First-principles data

HSE06 ΔSCF on r²SCAN+rVV10 geometries run on bare (110) face of GaAs, P atom (bonded to 3 H, and to Ga of the surface) of intact adsorbed PH3, surface coverage 0.74 nm⁻² (remark: not checked against measurements) finished: P 2p3/2 binding energy shift relative to P bonded to 3 H in gas-phase PH₃ = -0.61 eV